Simulation summary

Formula	Space group	Case	Theory	Remark	Result
twofold-coordinated N with a dangling bond (bonded to two Si) near Si₃N₄/Al₀.₂₅Ga₀.₇₅N interfaces on polar Al₀.₂₅Ga₀.₇₅N faces	-	2.7 Å into the amorphous Si3N4 from interface 1, the metal face, (0001), of Al0.25Ga0.75N against Si3N4, total charge +1, reaction: among the atoms of N-H + H on an anion, a step that breaks Al-H, N-H and N-H and forms H-H and N-H	HSE06	one path at one site in one model; a more direct path may be much lower; not checked against measurements	forward barrier height 2.40 eV; activation energy of the reverse reaction 2.28 eV
H loss from SiH₂F₂* to give SiHF₂* and H* on the Si-terminated (210) facet of HfSi (axis convention b < c < a)	-	-	rev-vdW-DF2	this method missed its lab check; the top lies below the separated reactants or products	forward barrier Ea,fwd, referenced to the adsorbed reactant 0.28 eV; transition-state energy relative to the gas-phase reactant -1.07 eV
ruthenium (0001) bearing a complete H adlayer in the fcc positions	-	C atom (in a molecule with no bond to the surface; bonded to N and 2 C; C-N 1.36 Å, C-C 1.40 to 1.41 Å) of intact adsorbed benzotriazole, surface coverage 0.99 nm⁻²	r²SCAN on r²SCAN+rVV10 geometries	-	Q_Bader of C (ground state) 0.27 e
fluorine-assisted abstraction NH₃* + F* → NH₂* + HF* on Rh(111) precovered with 11.9 F per nm²	-	slab cell with a surface area of 1.01 nm²	optB88-vdW//rev-vdW-DF2	the same calculation in rev-vdW-DF2 missed its lab check on clean surfaces' barriers; the barrier may be too high, as the path starts above the reactants' lowest state; the saddle has no imaginary mode on a rigid slab; it binds differently on the clean surface	coverage-induced shift of the transition-state energy from its clean-surface value, both relative to the gas phase 0.99 eV
amorphous In-Zn mixed oxide with a molar In-to-Zn ratio of 1:5	-	Zn atom (with a share of the trapped electrons; neighbours O at 1.87 and 2.00 Å; nearest metal Zn at 2.35 Å; 1.99 Å from the defect) at an O vacancy holding one H (charge -1; as H on metal; the missing O was bonded to 1 In and 3 Zn; nearest metals Zn at 1.9 Å, Zn at 2.0 Å, Zn at 2.1 Å, In at 2.6 Å and Zn at 3.1 Å)	HSE06 ΔSCF on r²SCAN geometries	not checked against measurements; a learned potential made the glass; metals trap two of the electrons, and in HSE06 such forms are almost never as stable as charge +1; without the cell's charged background, about 0.2 eV higher per unit of positive charge	Zn 2p core-level binding energy shift relative to the Zn average in the defect-free film 0.51 eV
Mo(110), with half a layer of O in threefold hollows (2×1)	-	etch step *Mo + *OH + HCl(g) → *Mo-Cl + H2O(g) (HCl turning OH into H2O; once the site has reacted with 1 HCl), 1.12 nm² cell	rev-vdW-DF2//r²SCAN+rVV10	not checked against measurements; other bonds change too	E_rxn at the best site found, isolated reactants to isolated products -0.47 eV
hexagonal La₂O₃	P3̄m1	complex of a Zr dopant on a La site and an interstitial H atom, most favourable atomic arrangement for each defect charge	DD-r²SCAN	not checked against measurements	relaxation volume in charge state 0 1.2 Å³; rate of change of formation energy with (001) in-plane biaxial tensile strain at charge 0 101 meV/%; strain derivative of the defect formation energy for uniaxial stress along [100] (tensile strain positive), charge state 0, minimum over defect orientations -3 meV/%; rate of change of the formation energy with uniaxial-stress tensile strain along [100], q = 0, highest value over orientations 31 meV/%
gas-phase protolysis SiH(CH3)3 + CH3C(O)OH → Si(CH3)3(OC(CH3)(O)) + H2	-	-	ωB97M-V//ωB97X-D3(BJ)	-	298 K reaction enthalpy -98.4 kJ/mol; Gibbs free energy of reaction at 100 °C and 1 bar -81.3 kJ/mol; Gibbs free energy of reaction at 200 °C and 1 bar -76.7 kJ/mol; Gibbs free energy of reaction at 300 °C and 1 bar -72.4 kJ/mol; Gibbs free energy of reaction at 400 °C and 1 bar -68.2 kJ/mol